DFT results

SrAg2SiTe3Se (P1)
functional: PET-OMat-S (machine-learned potential)
shear modulus (Hill average): 8.98 GPa
Young's modulus (Hill average): 23.81 GPa
Poisson's ratio (Hill average): 0.325
longitudinal speed of sound in a polycrystal: 2.536 km/s
transverse speed of sound in a polycrystal: 1.290 km/s
elastic Debye temperature: 137.8 K

monoclinic Hg2ZnCd7S4Se6 (Cm)
functional: Stillinger-Weber (force field)
shear modulus (Hill average): 31.63 GPa
Young's modulus (Hill average): 80.54 GPa
highest zone-centre vibration of the computed cell: 405.9 cm⁻¹
energy of mixing from HgZn4S2Se3 and HgCd4S2Se3 in the R3m structure: 3.497 meV/atom
Poisson's ratio (Hill average): 0.273
longitudinal speed of sound in a polycrystal: 4.141 km/s

tetragonal Ga4Si2TeSe (I-4)
functional: PET-OMAD-S (machine-learned potential)
shear modulus (Hill average): 29.32 GPa
Young's modulus (Hill average): 75.18 GPa
highest zone-centre vibration of the computed cell: 401.2 cm⁻¹
energy of mixing from Ga2SiTe and Ga2SiSe in the I-42d structure: 6.920 meV/atom
Poisson's ratio (Hill average): 0.282
longitudinal speed of sound in a polycrystal: 4.551 km/s

TaRuFeAl (F-43m)
functional: PET-OMat-S+D3(BJ) (machine-learned potential)
shear modulus (Hill average): 134.8 GPa
Young's modulus (Hill average): 339.9 GPa
elastic constant C11: 420.9 GPa
elastic constant C12: 144.9 GPa
elastic constant C44: 132.7 GPa
Poisson's ratio (Hill average): 0.261